amorphous oxide of Ga and Zn in the atomic ratio 1:2, Zn atom (bonded to 4 O; 3.91 Å from the defect) at interstitial H (charge -1; as a hydroxyl; nearest metals Zn at 2.4 Å, Ga at 2.6 Å, Zn at 2.6 Å, Ga at 2.6 Å and Zn at 3.0 Å); r²SCAN (remark: such values missed their lab check; a learned potential made the glass; metals trap two of the electrons, and in HSE06 such forms are almost never as stable as charge +1); ⁶⁷Zn quadrupole coupling constant (C_Q) 39.8 MHz; EFG asymmetry parameter η 0.15
amorphous HfO2 on single-layer MoS2, O atom (bonded to 3 Hf at 2.03 to 2.19 Å; 4.4 Å from the defect's centre; 6.6 Å into the amorphous HfO2 from the interface) at an O vacancy (charge +2; 5.1 Å into the amorphous HfO2 from the interface) in a stack; HSE06 ΔSCF on HSE06+D3(BJ) geometries (remark: atoms' shifts narrowly missed their lab check; one small model of the interface; includes a wider rearrangement of the stack); ΔBE (O 1s, same atom, with defect minus without) 0.98 eV